The band of the twist of NH2 bonded to Hf and Si (one mode per cell) at the reacting site after the step N-H* + Hf(NEtMe)4 → N-Hf(NEtMe)3* + HNEtMe on (2×1)-reconstructed Si(100) surface with each dimer capped by one NH2 and one H and all NH2 on the same side of the row (computational cell 1.2 nm² in area) was studied in rev-vdW-DF2 (remark: not checked against measurements; the product may have lower forms), where its surface-normal component of the infrared intensity per cell equals 1.0 km/mol.
Within RPBE//rev-vdW-DF2, the reaction Rh(hfac)(CO)2* → Rh(CO)2* + hfac* on Rh(111) precovered with 11.4 Al per nm² (1.57 nm² cell, hfac: hexafluoroacetylacetonate) (remark: the layer has a lower arrangement that the search missed; the surface itself rearranges; the search may have missed a lower arrangement of the layer; it binds differently on the clean surface) is found to have a difference in gas-referenced transition-state energy between the covered and clean surfaces (covered − clean) of -3.34 eV.
Within PBE0-D3(BJ)/SMD//B3LYP-D4, the aqueous cleavage of the Ga-O bond of Ga(OH)2(H2O)-OGa(OH)2(H2O) (a cluster model of Ga2O3) by two HF (3 further explicit waters, etchant at 1 mol/L, its parts already together, a path on which the metal first binds the new group) (remark: this method missed its lab check; includes the metal's uptake of water; the metal may hold too few waters; forms with a further bridge, which can be much lower, were left out) is found to have a relative Gibbs energy of the pre-reactive complex (25 °C, separated reactants as zero) of -19.1 kJ/mol, a Gibbs free energy of the first transition state (Ga-F bond formation) relative to the separated reactants at 25 °C of 1.1 kJ/mol, a ΔG of the first intermediate (bond unbroken, new non-aqua ligand on the metal) vs. separated reactants at 25 °C of -41.9 kJ/mol, a free energy of the second transition state (formation of the Ga–F bond) relative to the isolated reactants at 25 °C of -14.3 kJ/mol and a ΔG‡ for Ga-O bond cleavage via TS3 measured from the separated reactants at 25 °C of -15.9 kJ/mol.
Within HSE, a Mg atom occupying an Al lattice site paired with a Ga atom occupying an Al lattice site in aluminum nitride (charge 0, spin 1/2, about Cs symmetry, nucleus: N with 2 Al at 1.90 Å, 1 Ga at 1.96 Å and 1 Mg at 2.24 Å, with the most spin) is found to have a ¹⁴N principal hyperfine coupling constant (smallest in magnitude) of -13.2 MHz, a ¹⁴N principal hyperfine coupling constant (middle by magnitude) of -13.7 MHz, an A(¹⁴N) principal value (largest in magnitude) of 80.6 MHz and a core contribution to A_iso(¹⁴N) of -31.4 MHz.
Within PBE0-D3(BJ) on r2SCAN+rVV10 geometries, the reaction Zr-O + NH3 → Zr-NH2 + H-O of one molecule with one Zr-O bond in amorphous Zr2Al2O7 (at one 2.03 Å bond picked for a low transition state and for a low product, with the attacked Zr bonded to 7 O, and the leaving O to 1 Al and 2 Zr at angles of 104° and 129° to the bond) (remark: the same calculation in r2SCAN+rVV10 missed its lab check on reaction energies; a learned potential made the glass; other bonds change too; the search is unsure in glasses with a metal; the attacked bond doesn't fully break) is found to have a ΔE_r with respect to the isolated gas molecule and the empty glass host (exothermic if < 0) of 0.47 eV.
A W interstitial in alpha-aluminum oxide (total magnetic moment 1 μB for q = +5 and 0 μB for q = +4) was studied in HSE (remark: one charge is never the lowest (negative U); the same atoms are lower as another defect; it has rearranged away from the named sites; a lower electronic state was found; an unsure charge correction; such energies were too low in their lab check), where its vertical transition energy for radiative electron capture, initial charge state +5 equals 3.68 eV, its vertical electron photoionization energy of the defect in charge state +4 equals 7.30 eV, its vertical emission energy for radiative capture of a hole by the defect in charge state +4 equals 0.82 eV and its vertical valence-band-to-defect transition energy, initial charge +5 equals 4.43 eV.
Within TASK, W on Ga's site with added H near the interface of amorphous Al2O3 on β-Ga2O3(-201) (β-Ga2O3, 0.3 Å from interface 1) (remark: one site in one model; includes a wider rearrangement of the stack; its depth differs with its charge; not checked against measurements) is found to have an ε(0/-2) − E_VBM(β-Ga2O3) of 3.80 eV and an ε(-2/-3) − E_VBM(β-Ga2O3) of 4.04 eV.
Within r2SCAN+rVV10, the band of the antisymmetric N-H stretch of NH2 bonded to Hf and Si (one mode per cell) at the reacting site after the step N-Hf(NH2)(NMe2)2* + NH3 → N-Hf(NH2)2(NMe2)* + HNMe2 (earlier: Hf(NMe2)4 binds at N-H and loses NMe2 as HNMe2, then NH3 replaces the grafted group's NMe2 with NH2, releasing HNMe2) on β-Si3N4(0001) surface terminated with 6.0 NH2 and 6.0 NH per nm² (computational cell 1.5 nm² in area) (remark: such values missed their lab check in r2SCAN+rVV10; the product may have lower forms) is found to have a harmonic vibrational frequency of 3542 cm^-1, an anharmonicity-corrected wavenumber (Morse model) of 3385 cm^-1 and a harmonic wavenumber ν̃ of the deuterated analogue (D instead of H) of 2606 cm^-1.
Within ωB97M-V/SMD//B3LYP-D4 with 12 explicit outer waters, the aqueous equilibrium [Cr(CH3N5)(OH)(H2O)4]²⁺ + CH2N5⁻ ⇌ [Cr(CH3N5)2(OH)2(H2O)2]⁺ + H2O (ligand, in any protonation state: 5-aminotetrazolate) (remark: this method missed its lab check; the method's mean absolute error on like measurements is 2.5 log units) is found to have a lg K for complex formation at 25 °C of 5.2 and a Δ_rG° at 25 °C of -29.5 kJ/mol.
Within r²SCAN, a H interstitial paired with a vacancy on the S sublattice in tungstenite (tungsten disulfide) in P63/mmc, #194 (2H polytype, at the measured lattice, charge -1, C3v symmetry, local vibrational mode: the highest of 2) (remark: the ground state's spin is unsure) is found to have a fractional contribution of the defect's hydrogen atom to the kinetic energy of the mode of 0.99 and an angle between the c axis and the displacement of the defect H atom of 1 degrees.
antipolar orthorhombic (Pbca) Hf0.5Zr0.5O2 with N on 3.12% of the anion sites and F on 3.12% of the anion sites (fully relaxed, single Hf16Zr16O60N2F2 SQS) was studied in r2SCAN+rVV10, where its average AIM (Bader) charge of Hf equals 2.72 e, its average AIM (Bader) charge of Zr equals 2.68 e, its average AIM (Bader) charge of O equals -1.36 e, its average AIM (Bader) charge of N equals -1.70 e and its average AIM (Bader) charge of F equals -0.82 e.
An O atom (bonded to 3 Al at 1.79 to 1.82 Å; 5.3 Å into the amorphous Al2O3 from the interface) in a stack of amorphous Al2O3 film on amorphous In3GaZn2O8 was studied in r2SCAN ΔSCF on HSE06 geometries (remark: atoms' shifts narrowly missed their lab check; one small model of the interface), where its O 1s CLS vs. mean BE inside a-Al2O3 equals 0.04 eV.
Within r²SCAN, a Ga atom (bonded to 4 O; 3.15 Å from the defect) at an O vacancy holding two H (charge +2; as one H on metal and a hydroxyl; the missing O was bonded to 3 Ga; nearest metals Ga at 1.8 Å, Ga at 2.3 Å, Ga at 2.7 Å, Ga at 3.0 Å and Ga at 3.0 Å) in amorphous In-Ga oxide (In:Ga = 1:2) (remark: not checked against measurements; a learned potential made the glass; without the cell's charged background, about 0.2 eV higher per unit of positive charge; with the core hole its sign may differ) is found to have an initial-state Ga 1s binding energy relative to the average for gallium in the defect-free film of -0.30 eV and a defect-induced initial-state shift in the Ga 1s binding energy of the same atom of -0.10 eV.
A Zn atom (with a share of the trapped electrons; neighbours O at 1.97, 2.06 and 2.23 Å; nearest metal Ga at 2.57 Å; 3.48 Å from the defect) at an O vacancy holding one H (charge -1; as H on metal; the missing O was bonded to 1 Ga and 3 Zn; nearest metals Zn at 1.8 Å, Zn at 1.9 Å, Ga at 2.3 Å, Zn at 2.4 Å and Zn at 3.3 Å) in amorphous Ga-Zn mixed oxide with a molar Ga-to-Zn ratio of 1:2 was studied in r²SCAN (remark: not checked against measurements; a learned potential made the glass; metals trap two of the electrons, and in HSE06 such forms are almost never as stable as charge +1; includes a lasting rearrangement of the glass; without the cell's charged background, about 0.2 eV higher per unit of positive charge; with the core hole its sign may differ), where its initial-state Zn 1s binding energy relative to the average for zinc in the defect-free film equals 0.71 eV and its defect-induced initial-state shift in the Zn 1s binding energy of the same atom equals 0.81 eV.
Within ωB97M-V//ωB97X-D3(BJ), the reactant-side complex (gas-phase ligand exchange, HfI4 + Ga(CH3)3 → Hf(CH3)I3 + Ga(CH3)2I) (spin singlet) (remark: not checked against measurements) is found to have an enthalpy minus the summed enthalpies of the isolated reactants, all at 298 K of -39.9 kJ/mol.
Si3Ge (P-4m2) with Cd on 2.08% of the Si sites (7.5×10²⁰ cm⁻³) (ordered alloy, periodic array of neutral dopants, site beside 2 Si and 2 Ge, at the undoped r2SCAN lattice, site symmetry mm2, no spin-orbit coupling) was studied in r²SCAN (remark: not checked against measurements; another form is close in energy, and other methods may prefer it; its carriers are neither clearly free nor bound), where its shift of the conduction band minimum on doping, referenced to the host atomic cores equals 0.065 eV, its spectral weight retained by the conduction band edge equals 95 % and its proportion of the CBM wavefunction residing on Cd equals 1.1 %.
a polar o-phase (Pca21) HfO2 (001) film with 6 layers of metal ions and vacuum on both sides (polar c axis, 1 × 2 in-plane cell, 2 OH⁻/H⁺ pairs (OH⁻ added to the positive face, H⁺ to the negative face), Ta_Hf and N_O co-doping at 1 and 1 per 52 Å² cell, dopants at the negative face in its outermost cation layer) was studied in one-shot HSE06 on r2SCAN+rVV10 orbitals and geometries (remark: the same calculation in r2SCAN+rVV10 missed its lab check), where its E_seg, energy with the dopant at the segregated site minus that with it at the film center equals -1.101 eV per Ta.
C on O's site next to F on O's site in HfO2 in Pca21 (charge +2, spin 1/2, on the O site with 3 Hf at a mean 2.10 Å and the O site with 3 Hf at a mean 2.10 Å, about C1 symmetry, nucleus: Hf with 7 O at 2.04 to 2.21 Å and 1 C at 2.85 Å, 2.85 Å from the atom with the most spin) was studied in HSE (remark: the electron may be partly the host's own; the isotropic part lacks core polarization), where its ¹⁷⁷Hf principal hyperfine coupling constant (smallest in magnitude) equals 5.61 MHz, its ¹⁷⁷Hf principal hyperfine coupling constant (middle by magnitude) equals 5.94 MHz and its ¹⁷⁷Hf HFC principal value A_ii (greatest in magnitude) equals 9.28 MHz.
Within LAK on r2SCAN geometries, a Ga atom (neighbours O at 1.88, 1.88, 1.94, 1.96 and 2.10 Å; nearest metal Zn at 2.73 Å; 2.7 Å from the defect) at interstitial H (charge +1; as a hydroxyl; nearest metals Zn at 2.3 Å, Zn at 2.5 Å, Ga at 2.7 Å, Ga at 3.0 Å and In at 3.0 Å) in amorphous InGaZnO4 (cooled at 270 K/ps) (remark: such values missed their lab check; a learned potential made the glass) is found to have a quadrupole interaction constant C_Q of the ⁷¹Ga nucleus of -6.3 MHz and an asymmetry η_Q of the quadrupole coupling tensor of 0.24.
a parallel-plate capacitor of wurtzite-type Al0.67Sc0.33N(0001) with both Mo(110) plates grounded (8 cation planes thick, ordered alloy with zigzag chains of the rarer cation, bcc Mo strained to fit the film, single domain, with Y in place of all the outermost cations at its top interface, polarized away from the top interface, planes counted from the interface that the polarization points away from) was studied in r2SCAN+rVV10 (remark: not checked against measurements), where its out-of-plane polar shift between the cation and anion sublattices at cation layer 1 equals 1.24 angstrom, its out-of-plane polar shift between the cation and anion sublattices at cation layer 2 equals 0.67 angstrom, its out-of-plane polar shift between the cation and anion sublattices at cation layer 3 equals 0.55 angstrom, its out-of-plane polar shift between the cation and anion sublattices at cation layer 4 equals 0.55 angstrom, its out-of-plane polar shift between the cation and anion sublattices at cation layer 5 equals 0.56 angstrom and its out-of-plane polar shift between the cation and anion sublattices at cation layer 6 equals 0.56 angstrom.
gaseous GaH2(SMe) (name: dihydrido(methanethiolato)gallium) was studied in binary-encounter-Bethe (BEB) theory on G0W0 levels//ωB97X-D3(BJ) (remark: not checked against measurements), where its total EI cross section (70 eV) equals 11.1 Å², its total EI cross section (100 eV) equals 10.6 Å², its total EI cross section (200 eV) equals 8.33 Å², its total EI cross section (500 eV) equals 5.00 Å² and its total EI cross section (1000 eV) equals 3.10 Å².
the reaction SiH4* + Cl* → SiH3* + HCl* on Si-terminated MnP-type RhSi(011) (axes b < a < c) precovered with 8.8 Cl per nm² (slab area 1.58 × 10⁻¹⁴ cm² per cell) was studied in harmonic transition-state theory on rev-vdW-DF2 (remark: this method missed its lab check on clean surfaces' barriers; DFT didn't follow the whole path), where its base-10 logarithm of the per-site forward rate constant in s⁻¹ at 200 °C and unit coverages equals 2.1, its base-10 logarithm of the per-site forward rate constant in s⁻¹ at 300 °C and unit coverages equals 3.6, its base-10 logarithm of the per-site forward rate constant in s⁻¹ at 400 °C and unit coverages equals 4.6 and its log10(k_rev/s⁻¹) at 300 °C, per site at unit coverages equals 1.7.
An O atom (bonded to 4 In; 3.80 Å from the defect) at interstitial H (charge +1; as a hydroxyl; nearest metals Zn at 2.5 Å, In at 2.6 Å, In at 2.6 Å, In at 2.7 Å and In at 3.1 Å) in amorphous In-Zn mixed oxide with a molar In-to-Zn ratio of 1:1 was studied in r²SCAN (remark: not checked against measurements; a learned potential made the glass; includes a lasting rearrangement of the glass; without the cell's charged background, about 0.2 eV higher per unit of positive charge; with the core hole its sign may differ), where its initial-state O 1s binding energy relative to the average for oxygen in the defect-free film equals -0.07 eV and its defect-induced initial-state shift in the O 1s binding energy of the same atom equals -0.27 eV.
A surface O atom (bonded to H and 2 Zr, and to Zr of the adsorbate; level with the adsorbate-free surface's top heavy atom) beside the adsorbed product of the step O-H* + Zr(NMe2)4 → O-Zr(NMe2)3* + HNMe2 on hydroxylated monoclinic ZrO2(001), with 7.5 bridging OH per nm² (coverage 0.93 per nm²) was studied in r2SCAN on r2SCAN+rVV10 geometries (remark: the product may have lower forms), where its ground-state Bader charge of O equals -1.34 e and its Bader charge of O with the core hole (hole charge included) equals -0.84 e.